Computed values

MACE-MPA-0 (machine-learned potential) predicts that a nanosheet of PdTa2Te2SSe3 has a ΔE_mix vs. isostructural 2D PdTa2S3Se3 and 2D PdTa2Te3Se3 of -0.757 meV atom⁻¹.